r2SCAN gives a dilute Si impurity in La₇Pd₃ (#186) an E_sol(Si_Pd) of -1.67 eV, a Pd-site substitutional solution enthalpy of Si at solute saturation of 0.13 eV, a change in supercell volume on replacing one palladium atom with silicon of 4.1 Å3 and a binding energy E_bind of the Si–vacancy pair (Si on the Pd sublattice) of -0.06 eV.